Computed values

Q: What does MACE-MPA-0 (machine-learned potential) give for SrAl2PbO6 (space group R32)?
A: The energy of formation is -2.43 eV per atom.

Q: What does PBE give for As2Fe2K (space group #139)?
A: The energy of formation is -0.29 eV per atom.

Task: estimate the LDA result for MgPb3S4 (space group #166).
Answer: energy of formation -0.90 eV per atom

Q: What does SevenNet-l3i5+D3(BJ) (machine-learned potential) give for Au2CdGeSe4 (space group I-42m)?
A: The energy of formation is -0.11 eV per atom.

Task: estimate the r2SCAN result for hexagonal NW (space group #187).
Answer: energy of formation -0.16 eV per atom
When it is measured, the formation enthalpy is -24.5 kJ/mol (δ, WC-type, 298 K).

Task: estimate the PBE result for Al4NiSbTi10 (space group #97).
Answer: energy of formation -0.28 eV per atom

Task: estimate the LDA result for Br6CdSn (space group #146) (remark: doubtful: it includes the strain energy of another functional's geometry).
Answer: energy of formation -1.02 eV per atom

Q: What does LDA give for C2GeTi4 (space group #160) (remark: doubtful: it includes the strain energy of another functional's geometry)?
A: The energy of formation is -0.30 eV per atom.

Q: What does PBEsol give for C2MoSi (space group #115)?
A: The energy of formation is 0.41 eV per atom.

Task: estimate the PBE result for Ir3TbV2 (space group #74).
Answer: energy of formation -0.48 eV per atom

Task: estimate the PBE+U result for Mn2O4S (space group #62).
Answer: energy of formation -1.85 eV per atom

Task: estimate the PBE+D3(BJ) result for AuGaSeTe (space group #160).
Answer: energy of formation -0.09 eV per atom

Task: estimate the PET-MAD-S 1.6 (machine-learned potential) result for MoN3W2 (space group #187).
Answer: energy of formation -0.28 eV per atom

Q: What does rSCAN give for Pb2S2SeSn (space group #44) (remark: doubtful: it includes the strain energy of another functional's geometry)?
A: The energy of formation is -0.58 eV per atom.

Task: estimate the MACE-MPA-0 (machine-learned potential) result for Hf2Ti3N5 (space group I4/mmm).
Answer: energy of formation -1.78 eV per atom

Q: What does LDA give for C9Si3Sn4 (space group #156) (remark: doubtful: it includes the strain energy of another functional's geometry)?
A: The energy of formation is 0.96 eV per atom.